With PBEsol, we obtain for a sheet of ordered MoS<sub>0.5</sub>Se<sub>1.5</sub> (biaxial in-plane strain ε = +0.75%) an electron effective mass of 0.52 m₀.

With r2SCAN, we obtain for intermetallic Pt<sub>3</sub>Ni<sub>4</sub> (space group Cm, no. 8) (magnetic ordering: ferromagnetic) (remark: doubtful: it includes the strain energy of another functional's geometry) a formation energy per atom of -0.09 eV/atom.

Calculations on ordered PtGe<sub>0.5</sub>Si<sub>0.5</sub> (space group Pmma, no. 51) (-1.5% (001) biaxial strain) with PET-OMat-S (machine-learned potential) yield a strain energy per atom of 5.069 meV atom⁻¹ and a half-trace of the in-plane stress tensor (compression negative) of -3.523 GPa.

With PET-OMat-S (machine-learned potential), we obtain for YP (space group Fm-3m) (on the lattice of ErP) (remark: without LO-TO splitting) a top zone-centre optical mode of 237 cm⁻¹.

Calculations on tungsten hafnium oxide (WHfO<sub>4</sub>) (space group Cmmm, no. 65) (in the unit cell of WTiO<sub>4</sub>) with PBE yield a D(E) averaged from about 0.2 eV below to about 0.2 eV above E<sub>F</sub> of 0.575 states/eV per atom.

Calculations on AsB<sub>4</sub>P<sub>2</sub>Sb (space group Pmm2, no. 25) (ε = +2% along [001], all other strain components zero) with GFN1-xTB (tight binding) (remark: without LO-TO splitting) yield a top zone-centre optical mode of 722 cm⁻¹.

With MS2, we obtain for wurtzite BN (remark: doubtful: it includes the strain energy of another functional's geometry) a formation energy per atom of -1.28 eV/atom. In the lab, it shows a formation enthalpy of -1.36 eV/atom (w-BN (wurtzitic), 298 K, derived from measured w-BN to h-BN transformation enthalpy, differential scanning calorimetry).

Calculations on ordered Sn<sub>0.5</sub>Si<sub>0.25</sub>Ge<sub>0.25</sub>O<sub>2</sub> (space group Immm, no. 71) (-0.75% (001) biaxial strain) with PBEsol yield a cell volume per atom of 10.2 Å³/atom.

With LDA, we obtain for HfMoN2 (space group P-6m2) (+1.5% shear strain between [11-20] and [0001]) a D(E) averaged from about 0.2 eV below to about 0.2 eV above E<sub>F</sub> of 0.289 states/eV per atom, a mean carrier speed at the Fermi energy of 2.565 10⁵ m/s, a strain energy per atom of 1.553 meV atom⁻¹ and a shear stress τ of 3.104 GPa.

With MACE-MPA-0 (machine-learned potential), we obtain for indium aluminum phosphide (In<sub>5</sub>AlP<sub>6</sub>) (space group P-4m2, no. 115) (ε_[001] = -2.4%, uniaxial) a cell volume per atom of 25.4 Å³/atom.

With PBE, we obtain for intermetallic Dy<sub>3</sub>Pd<sub>2</sub>Ni (space group P2<sub>1</sub>/m, no. 11) a cell volume per atom of 21.6 Å³/atom.

Calculations on C<sub>3</sub>HfSi<sub>2</sub> (space group Cmc2<sub>1</sub>, no. 36) with PET-OMAD-S (machine-learned potential) yield a formation energy per atom of -0.18 eV/atom.

Calculations on a sheet of BiGeInSe<sub>4</sub> with LDA (remark: doubtful) yield an ionization potential of 5.71 eV.

With PBEsol, we obtain for lead zirconium niobium oxide (Pb<sub>3</sub>ZrNb<sub>2</sub>O<sub>9</sub>) (space group Cm, no. 8) a cell volume per atom of 13.6 Å³/atom.

Calculations on niobium molybdenum chromium nitride (NbMo<sub>2</sub>CrN<sub>4</sub>) (space group P2/m, no. 10) ((100) plane strained biaxially by +3%, remaining dimensions unchanged) with PBE (remark: doubtful) yield an average nearest-neighbour interatomic distance of 2.176 Å, a smallest first-neighbour distance of chromium of 2.157 Å and a largest Cr–ligand distance in the first coordination shell of 2.158 Å.

With optB86b-vdW, we obtain for Al<sub>7</sub>Si (space group P4/mmm, no. 123) a cell volume per atom of 16.2 Å³/atom.